Within a mean-field microkinetic model on r2SCAN+rVV10//rev-vdW-DF2 (worse than guessing on published processes), Ir thermal ALD (CpIr(C2H4)2/purge/H2/purge) on Ir(111) (doses: 10 Pa for 2 s then 100 Pa for 10 s, with 5 s purges) (remark: this model missed its lab check; the model has no sink for the precursor's carbon, so any that stays limits growth; no growth of Ir; that may be false, as this functional puts deposition too far uphill) is found to have a net Ir growth per cycle (100 °C) of 0.00 atoms/nm² and a net Ir growth per cycle (200 °C) of 0.094 atoms/nm².